CsYCu$_{2}$P$_{2}$ (P-3m1), face: (0 0 1)
functional: BEEF-vdW, with faces that a learned potential relaxed and DFT didn't
formation energy of a 5 nm nanoparticle from MLIP-relaxed slabs (no DFT relaxation): -0.595 eV atom⁻¹

BaYSb (I4/mmm), face: (0 0 1)
functional: r²SCAN+rVV10, with faces that a learned potential relaxed and DFT didn't
formation energy of a 5 nm nanoparticle from MLIP-relaxed slabs (no DFT relaxation): -0.857 eV atom⁻¹